Calculated properties

[DFT-r2SCAN] Y₂CoSi₂ (No. 12), (010) slab, 4.1 Å film: density of states within about 0.2 eV of the Fermi level = 0.480 states/eV per atom, spin polarisation near the Fermi level = -34.94 %, largest spin moment on one atom = 1.314 μB
[DFT (LDA)] CrO2 (Pnma): density of states within about 0.4 eV of the Fermi level = 0.416 states/eV per atom, spin polarisation near the Fermi level = 99.46 %, largest spin moment on one atom = 2.001 μB
[DFT-PBEsol] Y₂Pt₉Ag (No. 123), neutral vacant Pt site (VPt) (site 4 of 4), 24-atom cell: density of states within about 0.4 eV of the Fermi level = 0.762 states/eV per atom
[PBEsol+SOC] Sn₃Pb (No. 122): volume = 28.2 Å³/atom
[optPBE-vdW] Hf₂Ni₂Zn₃ (No. 12), (100) slab, 12.3 Å film (remark: doubtful: it includes the strain energy of another functional's geometry): surface energy = 1.97 J/m2
[GAM] NaAg₃ZrSe₃S (No. 160): static dielectric constant = 8.0
[DFT (LDA)] AuCu3-type YPd₃, (111) slab, 9.4 Å film: density of states within about 0.2 eV of the Fermi level = 0.501 states/eV per atom
[DFT-PBEsol] GaAl₂PSb₂ (No. 44), (100) slab, 4.2 Å film: ionization potential = 5.31 eV